First-principles data

4H-SiC (space group P6₃mc) in which Te replaces 2.08% of the Si atoms (1.0×10²¹ cm⁻³), charge-neutral periodic doping, hexagonal site bonded to 4 carbon atoms, cell fixed to the undoped r2SCAN lattice, dopant site symmetry 3m, no spin-orbit interaction by TASK on r2SCAN geometries (remark: not checked against measurements; another form is close in energy, and other methods may prefer it) -> ΔE_V on doping (host-core aligned) -0.039 eV, spectral weight retained by the valence band edge 98 %, Te character at the top of the valence band 0.6 %
GaN:Be (P6₃mc) with [Be] = 6.1×10²⁰ cm⁻³ (1.39% of Ga sites), neutral dopants in a periodic supercell, undoped r2SCAN lattice parameters, without SOC by LAK on r2SCAN geometries (remark: not checked against measurements) -> ΔE_V on doping (host-core aligned) 0.055 eV, spectral weight retained by the valence band edge 93 %, Be character at the top of the valence band 0.3 %, conduction-band shift ΔE_c relative to the undoped crystal, aligned at the host cores 0.042 eV, spectral weight P_Km(k) of the conduction band edge state 100 %, Be contribution to the conduction band minimum 0.2 %
3C-SiC (F-43m) with Ga on 3.12% of the Si sites (1.5×10²¹ cm⁻³), periodic array of neutral dopants, at the undoped r2SCAN lattice, no spin-orbit coupling by LAK on r2SCAN geometries (remark: not checked against measurements) -> ΔE_V on doping (host-core aligned) 0.147 eV, spectral weight retained by the valence band edge 87 %, Ga character at the top of the valence band 4.9 %, conduction-band shift ΔE_c relative to the undoped crystal, aligned at the host cores 0.105 eV, spectral weight P_Km(k) of the conduction band edge state 98 %, Ga contribution to the conduction band minimum 2.1 %
ZnO:H (P63mc, [H] = 1.2×10²¹ cm⁻³, 2.78% of O sites), neutral impurities periodically arranged on sites of 3m symmetry, undoped crystal's r2SCAN cell dimensions, no spin-orbit interaction by HSE06 on r2SCAN geometries (remark: not checked against measurements; another form is close in energy, and other methods may prefer it) -> ΔE_V on doping (host-core aligned) -0.043 eV, spectral weight retained by the valence band edge 89 %, H character at the top of the valence band 0.0 %, conduction-band shift ΔE_c relative to the undoped crystal, aligned at the host cores 0.069 eV, spectral weight P_Km(k) of the conduction band edge state 95 %, H contribution to the conduction band minimum 2.2 %
3C-SiC (F-43m) with Ge on 1.56% of the Si sites (7.6×10²⁰ cm⁻³), periodic array of neutral dopants, at the undoped r2SCAN lattice, no spin-orbit coupling by TASK on r2SCAN geometries (remark: not checked against measurements) -> ΔE_V on doping (host-core aligned) 0.007 eV, spectral weight retained by the valence band edge 99 %, Ge character at the top of the valence band 0.7 %, conduction-band shift ΔE_c relative to the undoped crystal, aligned at the host cores 0.012 eV, spectral weight P_Km(k) of the conduction band edge state 100 %, Ge contribution to the conduction band minimum 1.2 %
In₂O₃ (cubic, Ia-3) with a substitutional Si content of 9.5×10²⁰/cm³ (3.12% of In lattice sites), neutral dopants periodically arranged on sites of symmetry -3 with 6-fold oxygen coordination, undoped lattice constants from r2SCAN, SOC omitted by HSE06 on r2SCAN geometries (remark: not checked against measurements; another form is close in energy, and other methods may prefer it) -> ΔE_V on doping (host-core aligned) 0.019 eV, spectral weight retained by the valence band edge 87 %, Si character at the top of the valence band 0.0 %, conduction-band shift ΔE_c relative to the undoped crystal, aligned at the host cores -0.165 eV, spectral weight P_Km(k) of the conduction band edge state 98 %, Si contribution to the conduction band minimum 1.1 %
ZnO:Mg (P63mc, [Mg] = 1.2×10²¹ cm⁻³, 2.78% of Zn sites), neutral dopants in a periodic supercell, undoped r2SCAN lattice parameters, without SOC by r2SCAN meta-GGA (remark: not checked against measurements) -> ΔE_V on doping (host-core aligned) -0.025 eV, spectral weight retained by the valence band edge 98 %, Mg character at the top of the valence band 0.0 %, conduction-band shift ΔE_c relative to the undoped crystal, aligned at the host cores 0.040 eV, spectral weight P_Km(k) of the conduction band edge state 100 %, Mg contribution to the conduction band minimum 0.6 %
heavily bismuth-doped 3C-SiC (F-43m) with 0.926% silicon-site substitution (4.5×10²⁰ cm⁻³), neutral dopants in a periodic supercell, undoped r2SCAN lattice parameters, without SOC by TASK on r2SCAN geometries (remark: not checked against measurements) -> ΔE_V on doping (host-core aligned) -0.019 eV, spectral weight retained by the valence band edge 99 %, Bi character at the top of the valence band 0.3 %, conduction-band shift ΔE_c relative to the undoped crystal, aligned at the host cores -0.023 eV, spectral weight P_Km(k) of the conduction band edge state 99 %, Bi contribution to the conduction band minimum 1.9 %
B-doped GaAs (F-43m, 6.25% of Ga sites substituted, 1.4×10²¹ cm⁻³), neutral dopants in a periodic supercell, undoped r2SCAN lattice parameters, without SOC by TASK on r2SCAN geometries (remark: not checked against measurements) -> ΔE_V on doping (host-core aligned) 0.014 eV, spectral weight retained by the valence band edge 96 %, B character at the top of the valence band 0.9 %, conduction-band shift ΔE_c relative to the undoped crystal, aligned at the host cores -0.181 eV, spectral weight P_Km(k) of the conduction band edge state 94 %, B contribution to the conduction band minimum 4.7 %
P42/mnm SnO₂ containing 8.6×10²⁰ Nb atoms/cm³ in place of 3.12% of the Sn atoms, neutral dopants in a periodic supercell, undoped r2SCAN lattice parameters, without SOC by TASK on r2SCAN geometries (remark: not checked against measurements; dopant states pin the Fermi level, so the carrier count is an estimate) -> ΔE_V on doping (host-core aligned) 0.003 eV, spectral weight retained by the valence band edge 99 %, Nb character at the top of the valence band 0.0 %, difference in valence band edge energy between spin channels (minority minus majority) -0.006 eV, conduction-band shift ΔE_c relative to the undoped crystal, aligned at the host cores 0.107 eV, spectral weight P_Km(k) of the conduction band edge state 95 %
InGaZnO₄ (space group R3m) doped with 3.1×10²¹ cm⁻³ Y on 25% of the In sites, Ga and Zn ordered into separate layers, periodic impurities in the neutral charge state, lattice vectors from r2SCAN before doping, SOC off by TASK on r2SCAN geometries (remark: not checked against measurements) -> ΔE_V on doping (host-core aligned) -0.029 eV, spectral weight retained by the valence band edge 99 %, Y character at the top of the valence band 0.2 %, conduction-band shift ΔE_c relative to the undoped crystal, aligned at the host cores 0.297 eV, spectral weight P_Km(k) of the conduction band edge state 91 %, Y contribution to the conduction band minimum 1.6 %
4H-SiC (P63mc) with B on 1.56% of the Si sites (7.6×10²⁰ cm⁻³), periodic array of neutral dopants, site beside 4 C (hexagonal), at the undoped r2SCAN lattice, site symmetry 3m, no spin-orbit coupling by r2SCAN meta-GGA (remark: not checked against measurements; another form is close in energy, and other methods may prefer it) -> ΔE_V on doping (host-core aligned) 0.098 eV, spectral weight retained by the valence band edge 94 %, B character at the top of the valence band 1.1 %, conduction-band shift ΔE_c relative to the undoped crystal, aligned at the host cores 0.063 eV, spectral weight P_Km(k) of the conduction band edge state 99 %, B contribution to the conduction band minimum 0.1 %